Simulation summary

When an iron-on-cadmium substitution in hexagonal CdSe (with the pure elements as reservoirs) is calculated with r2SCAN+rVV10 with HSE06 band edges (remark: not checked against measurements), the formation energy with the Fermi level at midgap is 1.05 eV and the q minimizing the formation energy E_f(q) at EF = Eg/2 above the VBM is 1 e.